Simulation summary

Calculations on Si substituting for Al at the coincidence interface of Al-terminated θ-CuAl2(001) with TiN(001) (one solute atom per 0.72 nm², matched at 1:4 surface cells, rotated by 0°, TiN strained by 0.3% and 0.3%) with r2SCAN (remark: this method missed its lab check; an idealized interface, with no sites tried inside the TiN) yield a Rice-Wang change in the work of separation per solute atom (negative if embrittling) (solute on the TiN fracture surface) of 0.98 eV and a change in the work of separation per area (solute on the TiN fracture surface) of 0.22 J/m². Calculations on S at the fcc Rh Σ5 (210)[001] symmetric tilt GB (one solute atom per 0.81 nm²) with r2SCAN (remark: only its sign was checked against measurements; the host has moments that may be an artifact) yield a Rice-Wang change in the work of separation per solute atom (negative if embrittling) (solute at its most stable site on either fracture surface) of -1.98 eV and a change in the work of separation per area (solute at its most stable site on either fracture surface) of -0.39 J/m². With RPBE, we obtain for silver at the Σ13 (510)[001] symmetric tilt boundary of body-centered cubic Mo (one solute atom per 0.76 nm²) (remark: only its sign in r2SCAN was checked against measurements) a Rice-Wang change in the work of separation per solute atom (negative if embrittling) (solute at its most stable site on either fracture surface) of -1.49 eV. With PBEsol, we obtain for interstitial H at the Σ9 (221)[1-10] symmetric tilt grain boundary in CsCl-type RuAl (one solute atom per 0.80 nm²) (remark: not checked against measurements) a Rice-Wang change in the work of separation per solute atom (negative if embrittling) (solute left where the cleavage finds it) of -0.53 eV. With r2SCAN, we obtain for S at the Σ13 (320)[001] symmetric tilt grain boundary in fcc Cu (one solute atom per 0.69 nm²) (remark: only its sign was checked against measurements) a Rice-Wang change in the work of separation per solute atom (negative if embrittling) (solute at its most stable site on either fracture surface) of -1.81 eV and a change in the work of separation per area (solute at its most stable site on either fracture surface) of -0.42 J/m². With r2SCAN, we obtain for B at the fcc Ir Σ5 (310)[001] symmetric tilt GB (one solute atom per 0.94 nm²) (remark: only its sign was checked against measurements) a Rice-Wang change in the work of separation per solute atom (negative if embrittling) (solute left where the cleavage finds it) of -0.29 eV and a change in the work of separation per area (solute left where the cleavage finds it) of -0.05 J/m². Calculations on an interstitial oxygen atom at the commensurate interface between tetragonal MoSi2(110) and the N-terminated (0001) surface of WC-type TaN (one solute atom per 0.71 nm², matched at 4:9 surface cells, rotated by 0.1°, TaN strained by 2.8% and 2.5%) with RPBE (remark: the same calculation in r2SCAN missed its lab check; an idealized interface, with no sites tried inside the TaN; the fracture surfaces are metastable) yield a Rice-Wang change in the work of separation per solute atom (negative if embrittling) (solute on the MoSi2 fracture surface) of -0.68 eV. Calculations on Cl substituting for Ni at the Σ3 (112)[1-10] symmetric tilt grain boundary in NiAl with the CsCl structure (one solute atom per 0.80 nm²) with RPBE (remark: not checked against measurements) yield a Rice-Wang change in the work of separation per solute atom (negative if embrittling) (solute at its most stable site on either fracture surface) of -4.80 eV. Calculations on Ti substituting for Al at the Σ5 (310)[001] symmetric tilt grain boundary in IrAl with the CsCl structure (one solute atom per 0.85 nm²) with r2SCAN (remark: not checked against measurements) yield a Rice-Wang change in the work of separation per solute atom (negative if embrittling) (solute at its most stable site on either fracture surface) of -0.08 eV, a change in the work of separation per area (solute at its most stable site on either fracture surface) of -0.02 J/m² and a free-surface segregation energy from a substitutional site in bulk IrAl (negative if bound) (solute at its most stable site on either fracture surface) of -0.68 eV. Calculations on O at the Cu(111)/Ti(0001) coincidence interface (one solute atom per 0.66 nm², matched at 4:3 surface cells, rotated by 30°, Ti strained by -0.6% and -0.6%) with r2SCAN (remark: this method missed its lab check; an idealized interface, with no sites tried inside the Ti; the conductor would break within itself first) yield a Rice-Wang change in the work of separation per solute atom (negative if embrittling) (solute on the Ti fracture surface) of -1.44 eV and a change in the work of separation per area (solute on the Ti fracture surface) of -0.35 J/m². With PBEsol, we obtain for palladium at the coincidence-lattice interface of copper (111) with the (0001) face of β-phase Si3N4 (one solute atom per 0.50 nm², matched at 9:1 surface cells, rotated by 0°, Si3N4 strained by -0.3% and -0.3%) (remark: the same calculation in r2SCAN missed its lab check; an idealized interface, with no sites tried inside the Si3N4; the conductor would break within itself first; the fracture surfaces are metastable) a Rice-Wang change in the work of separation per solute atom (negative if embrittling) (solute on the Cu fracture surface) of 0.04 eV. With PBEsol, we obtain for S at the Cu(111)/Ru(0001) coincidence interface (one solute atom per 0.72 nm², matched at 13:12 surface cells, rotated by 16.1°, Ru strained by -2.7% and -2.7%) (remark: the same calculation in r2SCAN missed its lab check; an idealized interface, with no sites tried inside the Ru; the conductor would break within itself first) a Rice-Wang change in the work of separation per solute atom (negative if embrittling) (solute on the Ru fracture surface) of -2.61 eV. Calculations on Si impurity at the (11-21) symmetric tilt boundary with [1-100] tilt axis in hexagonal close-packed Ru (one solute atom per 0.84 nm²) with RPBE (remark: only its sign in r2SCAN was checked against measurements) yield a Rice-Wang change in the work of separation per solute atom (negative if embrittling) (solute at its most stable site on either fracture surface) of -1.06 eV. Calculations on the P_Ti substitutional defect at the (131) twin boundary in C54-type TiSi2 (one solute atom per 0.73 nm², with a the shortest axis and c the longest) with r2SCAN (remark: not checked against measurements) yield a Rice-Wang change in the work of separation per solute atom (negative if embrittling) (solute left where the cleavage finds it) of -1.65 eV, a change in the work of separation per area (solute left where the cleavage finds it) of -0.36 J/m² and a free-surface segregation energy from a substitutional site in bulk TiSi2 (negative if bound) (solute left where the cleavage finds it) of -2.80 eV. With r2SCAN, we obtain for Cl substituting for Si at the coincidence interface of tetragonal MoSi2(110) with Ti(0001) (one solute atom per 0.71 nm², matched at 4:9 surface cells, rotated by 0.1°, Ti strained by 2.8% and 2.5%) (remark: this method missed its lab check; an idealized interface, with no sites tried inside the Ti; a lower structure may exist; a lower, rearranged form isn't counted; the conductor would break within itself first) a Rice-Wang change in the work of separation per solute atom (negative if embrittling) (solute on the Ti fracture surface) of -4.29 eV and a change in the work of separation per area (solute on the Ti fracture surface) of -0.97 J/m². Calculations on interstitial H at the coincidence interface of Al-terminated θ-CuAl2(001) with Ti(0001) (one solute atom per 1.08 nm², matched at 3:15 surface cells, rotated by 15°, Ti strained by 0.1% and -3.6%) with r2SCAN (remark: this method missed its lab check; an idealized interface, with no sites tried inside the Ti; the partner has distorted; the host has moments that may be an artifact; the interface was relaxed in a higher electronic state; the conductor would break within itself first) yield a Rice-Wang change in the work of separation per solute atom (negative if embrittling) (solute on the Ti fracture surface) of -0.74 eV and a change in the work of separation per area (solute on the Ti fracture surface) of -0.11 J/m². Calculations on B substituting for Si at the coincidence interface of tetragonal WSi2(110) with Ta-terminated WC-type TaN(0001) (one solute atom per 0.71 nm², matched at 4:9 surface cells, rotated by 0.2°, TaN strained by 3.1% and 2.3%) with RPBE (remark: the same calculation in r2SCAN missed its lab check; an idealized interface, with no sites tried inside the TaN; the conductor would break within itself first) yield a Rice-Wang change in the work of separation per solute atom (negative if embrittling) (solute on the WSi2 fracture surface) of 0.89 eV. Calculations on As substituting for Si at the (101) twin boundary in MnP-type NiSi (one solute atom per 1.01 nm²) with r2SCAN (remark: not checked against measurements; the fracture surfaces are metastable) yield a Rice-Wang change in the work of separation per solute atom (negative if embrittling) (solute left where the cleavage finds it) of -1.09 eV, a change in the work of separation per area (solute left where the cleavage finds it) of -0.17 J/m² and a free-surface segregation energy from a substitutional site in bulk NiSi (negative if bound) (solute left where the cleavage finds it) of -1.34 eV. Calculations on ruthenium at the coincidence-lattice interface of molybdenum (110) with the (0001) face of β-phase Si3N4 (one solute atom per 1.05 nm², matched at 15:2 surface cells, rotated by 19.5°, Si3N4 strained by 3.6% and 1.5%) with PBEsol (remark: the same calculation in r2SCAN missed its lab check; an idealized interface, with no sites tried inside the Si3N4; the fracture surfaces are metastable; includes a transfer of charge that parted faces wouldn't have) yield a Rice-Wang change in the work of separation per solute atom (negative if embrittling) (solute on the Si3N4 fracture surface) of 1.21 eV. Calculations on O at the coherent Cu(111)/bilayer h-BN interface (one solute atom per 0.66 nm², matched at 1:1 surface cells, rotated by 0°, BN strained by 0.7% and 0.7%) with r²SCAN+rVV10 (remark: the same calculation in r2SCAN missed its lab check; an idealized interface, with no sites tried inside the BN) yield a Rice-Wang change in the work of separation per solute atom (negative if embrittling) (solute on the Cu fracture surface) of 0.09 eV and a change in the work of separation per area (solute on the Cu fracture surface) of 0.02 J/m². Calculations on Cl at the coincidence interface of Ir(111) with N-terminated TiN(111) (one solute atom per 1.02 nm², matched at 16:13 surface cells, rotated by 13.9°, TiN strained by 0.8% and 0.8%) with RPBE (remark: the same calculation in r2SCAN missed its lab check; an idealized interface, with no sites tried inside the TiN) yield a Rice-Wang change in the work of separation per solute atom (negative if embrittling) (solute on the Ir fracture surface) of -2.46 eV. Calculations on Cu substituting for Rh at the Σ3 (112)[1-10] symmetric tilt grain boundary in RhAl with the CsCl structure (one solute atom per 0.87 nm²) with PBEsol (remark: not checked against measurements) yield a Rice-Wang change in the work of separation per solute atom (negative if embrittling) (solute at its most stable site on either fracture surface) of -0.57 eV. Calculations on As substituting for Si at the coincidence interface of Si-terminated CoSi2(111) with β-Si3N4(0001) (one solute atom per 0.49 nm², matched at 4:1 surface cells, rotated by 0°, Si3N4 strained by -1.2% and -1.2%) with r2SCAN (remark: this method missed its lab check; an idealized interface, with no sites tried inside the Si3N4; the fracture surfaces are metastable) yield a Rice-Wang change in the work of separation per solute atom (negative if embrittling) (solute on the CoSi2 fracture surface) of -1.38 eV and a change in the work of separation per area (solute on the CoSi2 fracture surface) of -0.45 J/m². Calculations on interstitial H at the coincidence interface of NiAl(110) with two sheets of graphene (one solute atom per 1.04 nm², matched at 9:20 surface cells, rotated by 30°, graphene strained by 0.8% and -1.2%) with RPBE+D4 (remark: the same calculation in r2SCAN missed its lab check; an idealized interface, with no sites tried inside the graphene) yield a Rice-Wang change in the work of separation per solute atom (negative if embrittling) (solute on the NiAl fracture surface) of -0.02 eV.